Calculated properties

At the DFT-PBEsol level, Hf2Mn2N (Cmmm) (on the lattice of Hf2Ti2N) shows a density of states within about 0.2 eV of the Fermi level of 0.818 states/eV per atom, a spin polarisation near the Fermi level of -21.33 %, a shear modulus (Hill average) of 60.41 GPa, a Young's modulus (Hill average) of 132.8 GPa, a largest spin moment on one atom of 2.680 μB and a Poisson's ratio (Hill average) of 0.099.
According to DFT-HSE06, cubic Cu7Rh (Fm-3m) (biaxially strained by -1% in the (001) plane) has a density of states within about 0.2 eV of the Fermi level of 0.308 states/eV per atom, an energy relative to the unstrained cell of 0.804 meV/atom and a mean in-plane stress, positive in tension of -1.229 GPa.
According to DFT-r2SCAN, orthorhombic Ni4HfScSi2 (Amm2) has a density of states within about 0.2 eV of the Fermi level of 0.458 states/eV per atom, a shear modulus (Hill average) of 88.25 GPa, a Young's modulus (Hill average) of 226.2 GPa, a Poisson's ratio (Hill average) of 0.281, a longitudinal speed of sound in a polycrystal of 6.039 km/s and a transverse speed of sound in a polycrystal of 3.331 km/s.
According to DFT-r2SCAN, monoclinic Pt4SiGe3 (Pm) (biaxially strained by -1% in the (100) plane) has a density of states within about 0.2 eV of the Fermi level of 0.228 states/eV per atom, an energy relative to the unstrained cell of 2.464 meV/atom and a mean in-plane stress, positive in tension of -2.336 GPa.
According to DFT (LDA), V2IrRh (Cmmm) (+5.4% shear strain between [100] and [001]) has a density of states within about 0.2 eV of the Fermi level of 0.758 states/eV per atom.
According to DFT-PBEsol, rhombohedral Cu3AgCo (R3m) (biaxially strained by -2% in the (0001) plane) has a density of states within about 0.2 eV of the Fermi level of 0.562 states/eV per atom, a spin polarisation near the Fermi level of -44.80 %, a largest spin moment on one atom of 1.532 μB, an energy relative to the unstrained cell of 11.31 meV/atom and a mean in-plane stress, positive in tension of -7.426 GPa.
According to DFT (LDA), Ga2AsSb (R3m) has a density of states within about 0.2 eV of the Fermi level of 0.031 states/eV per atom.
At the DFT-PBEsol level, hexagonal NiCuS2 (P6_3/mmc) shows a density of states within about 0.2 eV of the Fermi level of 0.610 states/eV per atom.